Computed values

Task: estimate the DFT-r2SCAN result for silicon(IV) oxide (SiO$_2$) [Cm].
Answer: electron effective mass 0.68 electron masses
As measured, SiO2 (amorphous) has an electron mass of 0.5 m_e (film, tunnelling effective mass, thermally grown thin oxide, Fowler-Nordheim tunnelling).

Q: What does DFT-r2SCAN give for TiRaF$_6$ [R$\bar{3}$m]?
A: The electron effective mass is 15.00 electron masses.

Q: What does r2SCAN+U give for Mn2(CO3)3 [P-1]?
A: The electron effective mass is 2.10 electron masses.

Task: estimate the r2SCAN+U result for CrBaLiF$_6$ [P2$_1$/c].
Answer: electron effective mass 30.00 electron masses

Task: estimate the DFT-r2SCAN result for ZnBa$_2$TeO$_6$ [Fm$\bar{3}$m].
Answer: electron effective mass 0.25 electron masses

Q: What does r2SCAN+U+rVV10 give for Os$_2$CoF$_{12}$ [P$\bar{1}$]?
A: The electron effective mass is 24.00 electron masses.

Q: What does r2SCAN+rVV10 give for Cs2RhVS4 [Fddd]?
A: The electron effective mass is 28.00 electron masses.

Task: estimate the r2SCAN+rVV10 result for Zn2(O2)F4 [C2/m].
Answer: electron effective mass 6.30 electron masses

Task: estimate the r2SCAN+rVV10 result for C$_{11}$H$_{11}$NO$_5$Zn [P$\bar{1}$].
Answer: electron effective mass 24.00 electron masses

Task: estimate the r2SCAN+rVV10 result for V$_2$BaO$_2$F$_8$ [P$\bar{1}$].
Answer: electron effective mass 15.00 electron masses

Q: What does DFT-r2SCAN give for Rb2MgHgF6 [Fm-3m]?
A: The electron effective mass is 0.65 electron masses.

Q: What does r2SCAN+rVV10 give for NpLa$_2$Tl$_3$Se$_6$ [C2/m]?
A: The electron effective mass is 1.40 electron masses.

Task: estimate the r2SCAN+U result for VTi$_3$Sr$_4$O$_{12}$ [I4/mmm].
Answer: electron effective mass 1.00 electron masses

Q: What does DFT-r2SCAN give for TaNbO5 [Cc]?
A: The electron effective mass is 1.10 electron masses.

Q: What does r2SCAN+rVV10 give for C$_{20}$H$_{18}$O [P$\bar{1}$]?
A: The electron effective mass is 8.70 electron masses.

Task: estimate the DFT-r2SCAN result for CuMgK$_2$H$_5$ [Cmc2$_1$].
Answer: electron effective mass 1.00 electron masses

Q: What does DFT-r2SCAN give for Na$_2$InCO$_7$P [P2$_1$/m]?
A: The electron effective mass is 0.63 electron masses.

Task: estimate the r2SCAN+U result for La2MgWO6 [P-1].
Answer: electron effective mass 5.00 electron masses

Q: What does r2SCAN+rVV10 give for ordered Rb$_{0.5}$K$_{2.5}$As [P3m1]?
A: The electron effective mass is 0.17 electron masses.

Q: What does r2SCAN+U give for PaCr$_2$Li$_2$O$_7$ [Cm]?
A: The electron effective mass is 3.90 electron masses.

Task: estimate the DFT-r2SCAN result for LaScF6 [Fm-3m].
Answer: electron effective mass 45.00 electron masses

Q: What does r2SCAN+U give for GdFeO3-type VTmO$_3$?
A: The electron effective mass is 5.70 electron masses.

Task: estimate the DFT-r2SCAN result for ZrV(PO4)3 [R3c].
Answer: electron effective mass 5.30 electron masses

Q: What does r2SCAN+U give for Ce$_2$Te$_4$O$_{11}$ [C2/c]?
A: The electron effective mass is 2.50 electron masses.

Task: estimate the r2SCAN+rVV10 result for ordered Cs$_{0.5}$Rb$_{0.5}$SbSe$_2$ [C2].
Answer: electron effective mass 0.65 electron masses

Task: estimate the DFT-r2SCAN result for Ru$_2$RaO$_6$ [P$\bar{3}$1m].
Answer: electron effective mass 8.20 electron masses

Task: estimate the r2SCAN+U result for NiNa$_2$Si$_4$O$_{10}$ [P$\bar{1}$].
Answer: electron effective mass 5.40 electron masses

Q: What does r2SCAN+rVV10 give for DyTmH2Cl4 [P-6m2]?
A: The electron effective mass is 3.00 electron masses.

Q: What does r2SCAN+U+rVV10 give for CoTeO4 [P2/m]?
A: The electron effective mass is 0.50 electron masses.

Task: estimate the r2SCAN+U result for Fe$_2$CdF$_6$ [P4$_2$/mnm].
Answer: electron effective mass 0.52 electron masses

Task: estimate the r2SCAN+rVV10 result for SnGe$_2$TeSe$_2$ [Cmc2$_1$].
Answer: electron effective mass 0.40 electron masses

Q: What does r2SCAN+rVV10 give for Cs3Bi2UTe6 [C2/m]?
A: The electron effective mass is 0.59 electron masses.